With DFT-r2SCAN, we obtain for the (110) face of barium (Ba) (#229) (outermost layer Ba, subsurface Ba) a surface energy of 0.34 J m⁻².
Calculations on the (100) face of PdHo₂BaO₅ (#127) (outermost layer Ho, subsurface 2 O) with DFT-r2SCAN yield a surface energy of 1.68 J m⁻².
Calculations on the (100) face of SnVCo₂ (#225) (outermost layer a half layer of Co, subsurface VSn) with DFT-r2SCAN yield a surface energy of 2.27 J m⁻².
Calculations on the (101) face of Rh₂TbB₂C (#139) (outermost layer a half layer of Tb, subsurface Rh) with DFT-r2SCAN yield a surface energy of 2.06 J m⁻².
With r2SCAN+rVV10, we obtain for the (111) face of PbTe₃ (#123) (outermost layer a half layer of PbTe, subsurface 2 Te) a surface energy of 0.38 J m⁻².
With DFT-r2SCAN, we obtain for the (010) surface of MnCo3Ga2 (Cmmm) (ending in Co over Ga) a surface energy of 1.50 J m⁻².
With DFT-r2SCAN, we obtain for the (112) face of Hf₃Si (#139) (outermost layer Hf₃Si, subsurface Hf₃Si) a surface energy of 1.75 J m⁻².
With DFT-r2SCAN, we obtain for the (100) surface of C15 LaMg2 (Fd-3m) (ending in half a plane of Mg over La) a surface energy of 0.91 J m⁻².
With DFT-r2SCAN, we obtain for the (10-11) surface of Hf2VFe3 (R-3m) (ending in half a plane of Fe over Hf) a surface energy of 2.79 J m⁻².
Calculations on the (010) face of Fe₂Sr₂LiN₃ (#15) (outermost layer 2 Sr, subsurface N) with DFT-r2SCAN yield a surface energy of 1.15 J m⁻².
Calculations on the (110) face of Bi₂Ca (#63) (outermost layer Ca, subsurface Bi) with r2SCAN+rVV10 yield a surface energy of 0.67 J m⁻².
With DFT-r2SCAN, we obtain for the (103) face of Zn₂SrGe₂ (#139) (outermost layer Zn, subsurface Ge) a surface energy of 0.57 J m⁻².
Calculations on the (101̄1) face of Eu₂PI (#166) (outermost layer a half layer of I, subsurface Eu) with r2SCAN+rVV10 yield a surface energy of 0.79 J m⁻².
With DFT-r2SCAN, we obtain for the (101̄0) face of Pt₅Ba (#191) (outermost layer a half layer of BaPt, subsurface Pt) a surface energy of 1.48 J m⁻².
Calculations on the (001) face of MnPr₂BaS₅ (#140) (outermost layer a half layer of BaMn, subsurface 2 S) with DFT-r2SCAN yield a surface energy of 0.86 J m⁻².
With r2SCAN+rVV10, we obtain for the (311) face of vanadium pentoxide (V₂O₅) (#12) (outermost layer a half layer of O, subsurface V, a half layer of O and O) a surface energy of 0.52 J m⁻².
Calculations on the (101̄) face of X1 phase yttrium orthosilicate (outermost layer O, subsurface 2 O) with DFT-r2SCAN yield a surface energy of 0.88 J m⁻².
With DFT-r2SCAN, we obtain for the (001) face of KH₃S₂O₈ (#14) (outermost layer H, subsurface O (out of KO₂), a half layer of S₂O₂, 2 O, H, O, H, O, O, S, KO (out of KO₂) and H) a surface energy of 0.15 J m⁻².
With DFT-r2SCAN, we obtain for the (110) face of Mg₂Y₄C (#65) (outermost layer a half layer of Y, subsurface Mg) a surface energy of 1.13 J m⁻².
Calculations on the (12̄0) face of Zr₃Gd₄O₁₂ (#2) (outermost layer O, subsurface O and 2 O) with DFT-r2SCAN yield a surface energy of 1.04 J m⁻².
With DFT-r2SCAN, we obtain for the (100) face of AuSrSi₃ (#107) (outermost layer AuSrSi3, subsurface AuSrSi3) a surface energy of 0.81 J m⁻².
With DFT-r2SCAN, we obtain for the (001) face of hollandite Cr₄KO₈ (outermost layer Cr4KO8, subsurface Cr4KO8) a surface energy of 1.26 J m⁻².
Calculations on the (011) face of Cu₄Nd₃Ge₄ (#71) (outermost layer Nd, subsurface Cu and Ge) with DFT-r2SCAN yield a surface energy of 1.23 J m⁻².
With r2SCAN+rVV10, we obtain for the (110) face of α-polonium (outermost layer a half layer of Po, subsurface Po) a surface energy of 0.41 J m⁻².
With DFT-r2SCAN, we obtain for the (001) face of zinc diselenite (ZnSe₂O₅) (#60) (outermost layer Se, subsurface O) a surface energy of 0.27 J m⁻².
Calculations on the (101̄0) face of Mg₆YLa₂ (#191) (outermost layer LaMg₂, subsurface YMg₂) with DFT-r2SCAN yield a surface energy of 0.84 J m⁻².
Calculations on the (101̄) face of lead cobalt tungstate (Pb₂CoWO₆) (#12) (outermost layer 2 O, subsurface O) with r2SCAN+U yield a surface energy of 0.61 J m⁻².
Calculations on the (100) face of MoSb₂O₆ (#2) (outermost layer Sb, subsurface O and O) with DFT-r2SCAN yield a surface energy of 0.37 J m⁻².
Calculations on the (100) face of ytterbium orthovanadate (YbVO₄) (#141) (outermost layer O, subsurface YbVO₂) with DFT-r2SCAN yield a surface energy of 0.65 J m⁻².
With DFT-r2SCAN, we obtain for the (0001) surface of Ba4Ir2O9 (P-3m1) (ending in half a plane of Ba over BaO3) a surface energy of 0.72 J m⁻².
Calculations on the (101) surface of Ba2MnS3 (Pnma) (ending in Ba over 2 S and BaS) with r2SCAN+rVV10 yield a surface energy of 0.70 J m⁻².
Calculations on the (001) face of Pd₂PrSi₂ (#139) (outermost layer a half layer of Pr, subsurface Si) with DFT-r2SCAN yield a surface energy of 1.64 J m⁻².